Q: What does DFT-PBEsol give for Mn$_2$Fe$_3$Al$_3$ (space group Immm)?
A: The density of states within about 0.4 eV of the Fermi energy is 0.931 states/eV per atom.

Q: What does DFT-PBEsol give for a neutral native sodium interstitial ($\mathrm{Na_{i}}$) in NaBa$_3$Ru$_2$O$_9$ (space group P-3m1) (cell size N$_{atoms}$ = 30)?
A: The density of states within about 0.4 eV of the Fermi energy is 0.561 states/eV per atom.

Q: What does TASK give for a sulfur-on-nitrogen substitution ($\mathrm{S_{N}}$) (next to 2 Cr) in U$_2$CrN$_3$ (space group Immm) (6.67% S doping)?
A: The density of states within about 0.4 eV of the Fermi energy is 1.069 states/eV per atom, the spin polarization near the Fermi level is 67.28 %, the net spin magnetic moment per cell is 33.68 Bohr magnetons and the maximum local spin moment is 2.810 Bohr magnetons.

Q: What does DFT-PBEsol give for a cadmium-on-magnesium substitution ($\mathrm{Cd_{Mg}}$) (next to 6 Mg, 4 Sr and 2 Zn) in SrMg$_4$Zn (space group Pmma) (substitution level 1/16)?
A: The density of states within about 0.4 eV of the Fermi energy is 0.487 states/eV per atom.

Q: What does DFT-PBEsol give for a neutral Mn-on-Si antisite in YMn4Si2 (space group Cmmm) (28-atom cell)?
A: The density of states within about 0.4 eV of the Fermi energy is 0.782 states/eV per atom.

Task: estimate the DFT (r2SCAN) result for a neutral O interstitial in MnCu4Sn (space group Cm) (36-atom cell).
Answer: density of states within about 0.4 eV of the Fermi energy 0.244 states/eV per atom, spin polarization near the Fermi level 0.07 %, net spin magnetic moment per cell 0.155 Bohr magnetons and maximum local spin moment 4.309 Bohr magnetons

Q: What does hybrid DFT (HSE06) give for Sn substituting for Al in CaScAu4Al2 (space group R-3m) (1 in 8)?
A: The density of states within about 0.4 eV of the Fermi energy is 0.322 states/eV per atom.

Task: estimate the DFT-PBEsol result for a neutral iron-site vacancy ($\mathrm{V_{Fe}}$) in Sc$_2$FePt (space group Fm-3m) (cell size N$_{atoms}$ = 32).
Answer: density of states within about 0.4 eV of the Fermi energy 0.586 states/eV per atom, spin polarization near the Fermi level 5.12 % and maximum local spin moment 0.524 Bohr magnetons

Q: What does r²SCAN+D3(BJ) give for Mg$_7$In$_4$Sn (space group P-3m1)?
A: The density of states within about 0.4 eV of the Fermi energy is 0.313 states/eV per atom.

Q: What does DFT (LDA) give for a neutral V vacancy (next to 1 S and 5 Se) in WVS2Se2 (space group P1) (24-atom cell)?
A: The density of states within about 0.4 eV of the Fermi energy is 0.401 states/eV per atom.

Q: What does GAM give for a manganese-on-iridium substitution ($\mathrm{Mn_{Ir}}$) in LaTa$_2$Ir$_2$ (space group I4/mmm) (substitution level 1/10)?
A: The density of states within about 0.4 eV of the Fermi energy is 0.697 states/eV per atom.

Q: What does r²SCAN-L give for a germanium-on-titanium substitution ($\mathrm{Ge_{Ti}}$) in Ti$_2$C (space group Fd-3m) (substitution level 1/32)?
A: The density of states within about 0.4 eV of the Fermi energy is 0.563 states/eV per atom.